According to optB88-vdW, Ru2Co (0001) [P-3m1] (film 18.9 angstroms in thickness) (remark: doubtful: it includes the strain energy of another functional's geometry) has an E_surf of 2.63 J m-2.
At the DFT (PBEsol) level, Fe4Rh5Cu (101) [P4/mmm] (film 8.8 angstroms in thickness) shows an E_surf of 2.60 J m-2.
According to vdW-DF3-opt1, InAlBi2 (110) [I-42d] (film 7.0 angstroms in thickness) (remark: doubtful: it includes the strain energy of another functional's geometry) has an E_surf of 0.47 J m-2.
At the DFT-LDA level, Ba2N (10-11) [R-3m] (film 13.4 angstroms in thickness) (remark: doubtful: it includes the strain energy of another functional's geometry) shows an E_surf of 0.34 J m-2.
According to SevenNet-0 (machine-learned potential), ZrCoSi3 (100) [Cmmm] (film 3.8 angstroms in thickness) has an E_surf of 1.50 J m-2.
According to r2SCAN meta-GGA, Ti5Co3Al2 (101) [P4/mmm] (film 11.3 angstroms in thickness) (remark: doubtful) has an E_surf of 2.39 J m-2.
According to MACE-MPA-0 (machine-learned potential), SrZn3 (11-20) [R-3m] (film 4.3 angstroms in thickness) has an E_surf of 0.67 J m-2.
At the MACE-MPA-0+D3(BJ) (machine-learned potential) level, CdHg2SeO6 (001) [P-1] (film 13.9 angstroms in thickness) shows an E_surf of 0.37 J m-2.
According to PET-MAD-S 1.6 (machine-learned potential), K2Pt (311) [Fm-3m] (film 11.3 angstroms in thickness) has an E_surf of 0.44 J m-2.
At the r2SCAN meta-GGA level, the (010) surface of Zn5SSe2Te2 [Cm] (4.1 Å film) shows an E_surf of 0.29 J m-2.
At the rMS-RPBEl level, the (110) surface of PtAg2Cu3 [Pmmm] (6.6 Å film) (remark: doubtful: it includes the strain energy of another functional's geometry) shows an E_surf of 1.08 J m-2.
At the MACE-MPA-0 (machine-learned potential) level, TaCo5Al4 (101) [P4/mmm] (film 8.2 angstroms in thickness) shows an E_surf of 2.58 J m-2.
According to PBEsol+SOC, rocksalt PuSb (001) (film 15.3 angstroms in thickness) has an E_surf of 0.78 J m-2.
At the PET-OMAD-S (machine-learned potential) level, HgS (110) [P42/mnm] (film 12.7 angstroms in thickness) shows an E_surf of 0.23 J m-2.
At the SG4 level, the (001) surface of ZrNiSi2 [Cmcm] (13.4 Å film) (remark: doubtful: it includes the strain energy of another functional's geometry) shows an E_surf of 1.78 J m-2.
According to MACE-MPA-0 (machine-learned potential), Y4SiSe3 (100) [I4/mmm] (film 8.6 angstroms in thickness) has an E_surf of 0.63 J m-2.
According to r2SCAN meta-GGA, Ag2CdGeSe3Te (010) [Cm] (film 12.6 angstroms in thickness) has an E_surf of 0.35 J m-2.
At the rev-vdW-DF2 level, Ba2Sr3Pd (100) [Immm] (film 8.8 angstroms in thickness) (remark: doubtful: it includes the strain energy of another functional's geometry) shows an E_surf of 0.49 J m-2.
According to HSE06 hybrid DFT, Mg3SSe2 (010) [Cc] (film 12.4 angstroms in thickness) has an E_surf of 0.54 J m-2.
According to HSE06 hybrid DFT, the (001) surface of NbNi4 [Imma] (18.3 Å film) (remark: doubtful: it includes the strain energy of another functional's geometry) has an E_surf of 2.30 J m-2.
At the HSE06 hybrid DFT level, AgBr3 (11-20) [R-3m] (film 6.3 angstroms in thickness) shows an E_surf of 0.07 J m-2.
At the r2SCAN+D4 level, YbBr2 (110) [Pnnm] (film 9.3 angstroms in thickness) (remark: doubtful: it includes the strain energy of another functional's geometry) shows an E_surf of 0.30 J m-2.
According to vdW-DF-C09, Mn2Ga2Sn (0001) [P-3m1] (film 14.9 angstroms in thickness) (remark: doubtful: it includes the strain energy of another functional's geometry) has an E_surf of 1.86 J m-2.
According to HSE06 hybrid DFT, LaCoSb2 (101) [P4/nmm] (film 11.9 angstroms in thickness) (remark: doubtful: it includes the strain energy of another functional's geometry) has an E_surf of 0.77 J m-2.